Simulation summary

Within LDA, La,Ti-codoped t-HfO2 (P42/nmc) with 12.5% La and 6.25% Ti on the cation sublattice and 3.12% of O sites vacant for charge compensation (stress-free, one quasi-random Hf26La4Ti2O62 cell) (remark: the same calculation in r2SCAN+rVV10 missed its lab check; the tetragonal cell is distorted, and is tetragonal only on average) is found to have a mean static permittivity (at fixed strain) of 28.8, a lowest principal static permittivity (at fixed strain) of 24.3, a middle principal static permittivity (at fixed strain) of 26.0 and a highest principal static permittivity (at fixed strain) of 36.3.

the gas-phase ion-pair formation e⁻ + Zn(allyl)Cl → Zn(allyl)⁺ + Cl⁻ + e⁻ was studied in r2SCAN-D4//ωB97X-D3(BJ) (remark: not checked against measurements), where its thermochemical threshold energy at 0 K equals 7.96 eV.

Within r2SCAN ΔSCF on r2SCAN+rVV10 geometries, an O atom (in a molecule with no bond to the surface; bonded to C; accepting 2 H bonds from O) of intact adsorbed EtCOOH on (101) face of alpha-cristobalite SiO2 carrying 4.9 hydroxyls per square nanometre as single silanols (coverage 0.61 per nm²) (remark: not checked against measurements) is found to have a core-level O 1s binding-energy shift (relative to O bonded to C in gaseous EtCOOH) of -0.06 eV, an initial-state part of the O 1s shift (relative to O bonded to C in gaseous EtCOOH) of 0.91 eV and a final-state (screening) part of the O 1s shift (relative to O bonded to C in gaseous EtCOOH) of -0.97 eV.

Within r²SCAN, Hf-site vanadium in monoclinic hafnia is found to have a Bader charge of the V atom (defect charge +1) of 2.34 e, a Bader charge of the V atom (defect charge 0) of 2.18 e, a Bader charge of the V atom (defect charge -1) of 1.95 e and a Bader charge of the V atom (defect charge -2) of 1.56 e.